| Compound | Symmetry | System | lab value | Method | Remark | Result |
|---|---|---|---|---|---|---|
| LaBi2 | Cmce, No. 64 | Y_La defect, site fraction 1/8 | - | PBEsol | - | ΔE_sub 0.44 eV |
| Sb2SeTe2 | - | sheet | - | PBE | doubtful | ionization potential 4.87 eV |
| WMo2Se6 | Cm, No. 8 | S_Se defect (site 4 of 6), site fraction 1/18 | - | PBE+D3(BJ) | - | computed largest gap near EF 0.772 eV; computed HOMO-LUMO energy gap ΔEHL 0.772 eV |
| ordered CaSnSi0.5Ge0.5O5 | C2, No. 5 | - | - | SevenNet-0 (machine-learned potential) | - | E_form -2.33 eV per atom |
| Ga2AlN3 | Cm, No. 8 | - | - | PBE | - | a-axis lattice constant 11.73 Å; b-axis lattice constant 3.187 Å; c-axis length 7.568 Å |
| Bi3SbS3Te3 | - | neutral V_S defect (next to 5 Bi and 1 Sb) in a sheet, 20-atom supercell, referenced to the pure elements | - | RPBE | - | energy of formation 1.72 eV |
| Th2S3-type Ti2O3(1 0 0) surface | - | film thickness 7.8 Å | - | PBE | doubtful: it includes the strain energy of another functional's geometry | surface energy per unit area 0.66 J/m2 |
| ordered Si0.5Ge0.5 | P1, No. 1 | neutral H_i defect, 36-atom supercell | - | PBEsol | - | max. displacement of host atoms 0.485 Å |
| ordered Sn0.125Si0.875 | P-43m, No. 215 | - | - | PBEsol | - | E_form 0.08 eV per atom |
| SbI4 | Imma, No. 74 | Ge_Sb defect, site fraction 1/6 | - | PET-MAD-S 1.6 (machine-learned potential) | doubtful: it includes the strain energy of another functional's geometry | ΔE_sub 0.55 eV |
| ordered In0.6Al0.4P0.4As0.6(0 1 0) surface | Cm, No. 8 | film thickness 8.3 Å | - | r²SCAN | - | average nearest-neighbor distance 2.433 Å; geometric slab thickness excluding atomic radii 6.954 Å; minimum distance between any two atoms 2.317 Å |
| ordered SnPbSe0.5S1.5 | P4/mmm, No. 123 | - | - | PET-MAD-S 1.6 (machine-learned potential) | - | θD^el 227.5 K |
| ordered In0.75Al0.25N | Pm, No. 6 | - | - | r2SCAN+rVV10 | - | computed largest gap near EF 0.602 eV; computed HOMO-LUMO energy gap ΔEHL 0.602 eV |
| ordered Mg0.5Hg0.5Se(11-20) surface | R3m, No. 160 | film thickness 8.6 Å | - | HSE06@PBE | - | computed band gap 2.17 eV |
| CoNi3Si8 | Pm-3m, No. 221 | Ag_Ni defect, site fraction 1/6 | - | PBE | - | mean density of states in a window of roughly ±0.4 eV centred on EF 0.279 states/eV per atom |
| zinc-blende CdS | F-43m | (110) surface, 12.4 Å film | CdS (phase not stated): ionisation energy 6.7 eV (single crystal, (110) face, 1x1 surface) | r²SCAN | - | ionization potential 6.25 eV |